Computed values

We ran GGA-PBEsol on a pseudomorphic Pd film on Ag(111) (remark: the same calculation in r2SCAN+rVV10 missed its lab check on wetting) and found that its film growth energy per atom for ML 1 with unstrained bulk metal as the reference (negative sign = wetting) is 0.20 eV, its energy cost per atom of growing monolayer 2 from strain-free bulk metal is 0.18 eV, its energy cost per atom of growing monolayer 3 from strain-free bulk metal is 0.04 eV, its formation energy of the first monolayer per unit area, from the bulk metal and the bare substrate is 0.45 J/m², its first-layer binding energy per atom with respect to isolated gas-phase atoms (positive if bound) is 4.25 eV and its energy per atom to bury the first monolayer beneath the top substrate layer is -0.31 eV.
When a pseudomorphic Ir film on Hf(0001) is calculated with rev-vdW-DF2 (remark: the same calculation in r2SCAN+rVV10 missed its lab check on wetting), the film growth energy per atom for ML 1 with unstrained bulk metal as the reference (negative sign = wetting) is -0.41 eV, the energy cost per atom of growing monolayer 2 from strain-free bulk metal is 1.70 eV, the energy cost per atom of growing monolayer 3 from strain-free bulk metal is 0.67 eV, the formation energy of the first monolayer per unit area, from the bulk metal and the bare substrate is -0.76 J/m², the first-layer binding energy per atom with respect to isolated gas-phase atoms (positive if bound) is 8.12 eV and the energy per atom to bury the first monolayer beneath the top substrate layer is -0.40 eV.
When pseudomorphic Zn on W(110) is calculated with r2SCAN+rVV10 (remark: this method missed its lab check on wetting), the film growth energy per atom for ML 1 with unstrained bulk metal as the reference (negative sign = wetting) is -0.82 eV, the energy cost per atom of growing monolayer 2 from strain-free bulk metal is 0.00 eV, the energy cost per atom of growing monolayer 3 from strain-free bulk metal is 0.07 eV, the formation energy of the first monolayer per unit area, from the bulk metal and the bare substrate is -1.85 J/m², the first-layer binding energy per atom with respect to isolated gas-phase atoms (positive if bound) is 2.50 eV and the energy per atom to bury the first monolayer beneath the top substrate layer is 1.70 eV.
We ran r2SCAN+rVV10 on a pseudomorphic Ag film on Nb(100) (remark: this method missed its lab check on wetting) and found that its film growth energy per atom for ML 1 with unstrained bulk metal as the reference (negative sign = wetting) is -0.36 eV, its energy cost per atom of growing monolayer 2 from strain-free bulk metal is -0.15 eV, its energy cost per atom of growing monolayer 3 from strain-free bulk metal is 0.07 eV, its formation energy of the first monolayer per unit area, from the bulk metal and the bare substrate is -0.53 J/m², its first-layer binding energy per atom with respect to isolated gas-phase atoms (positive if bound) is 3.53 eV and its energy per atom to bury the first monolayer beneath the top substrate layer is 1.82 eV.
When pseudomorphic Os on Ta(100) is calculated with GGA-PBEsol (remark: the same calculation in r2SCAN+rVV10 missed its lab check on wetting), the film growth energy per atom for ML 1 with unstrained bulk metal as the reference (negative sign = wetting) is -0.22 eV, the energy cost per atom of growing monolayer 2 from strain-free bulk metal is 1.06 eV, the energy cost per atom of growing monolayer 3 from strain-free bulk metal is 0.99 eV, the formation energy of the first monolayer per unit area, from the bulk metal and the bare substrate is -0.33 J/m², the first-layer binding energy per atom with respect to isolated gas-phase atoms (positive if bound) is 9.68 eV and the energy per atom to bury the first monolayer beneath the top substrate layer is -0.05 eV.
When pseudomorphic W on Pd(100) is calculated with GGA-PBEsol (remark: the same calculation in r2SCAN+rVV10 missed its lab check on wetting), the film growth energy per atom for ML 1 with unstrained bulk metal as the reference (negative sign = wetting) is 0.99 eV, the energy cost per atom of growing monolayer 2 from strain-free bulk metal is 0.02 eV, the energy cost per atom of growing monolayer 3 from strain-free bulk metal is 0.48 eV, the formation energy of the first monolayer per unit area, from the bulk metal and the bare substrate is 2.12 J/m², the first-layer binding energy per atom with respect to isolated gas-phase atoms (positive if bound) is 8.15 eV and the energy per atom to bury the first monolayer beneath the top substrate layer is -1.47 eV.
When pseudomorphic Ru on Zn(0001) is calculated with GGA-PBEsol (remark: the same calculation in r2SCAN+rVV10 missed its lab check on wetting), the film growth energy per atom for ML 1 with unstrained bulk metal as the reference (negative sign = wetting) is 1.14 eV, the energy cost per atom of growing monolayer 2 from strain-free bulk metal is 0.04 eV, the energy cost per atom of growing monolayer 3 from strain-free bulk metal is -0.02 eV, the formation energy of the first monolayer per unit area, from the bulk metal and the bare substrate is 3.14 J/m², the first-layer binding energy per atom with respect to isolated gas-phase atoms (positive if bound) is 6.62 eV and the energy per atom to bury the first monolayer beneath the top substrate layer is -0.73 eV.
When pseudomorphic Re on Pt(110) is calculated with RPBE (remark: the same calculation in r2SCAN+rVV10 missed its lab check on wetting), the film growth energy per atom for ML 1 with unstrained bulk metal as the reference (negative sign = wetting) is 0.91 eV, the formation energy of the first monolayer per unit area, from the bulk metal and the bare substrate is 1.29 J/m², the first-layer binding energy per atom with respect to isolated gas-phase atoms (positive if bound) is 6.13 eV and the energy per atom to bury the first monolayer beneath the top substrate layer is -0.97 eV.